Computed values

Q: What does LDA give for orthorhombic BaPbHf$_2$O$_6$ (space group Pmm2)?
A: The effective mass of electrons is 0.95 m_e.

Q: What does PET-OMat-S (machine-learned potential) give for orthorhombic Sb$_2$GaP$_3$ (space group Immm) (remark: without LO-TO splitting)?
A: The maximum zone-center phonon frequency (no LO-TO splitting) is 247 cm^-1.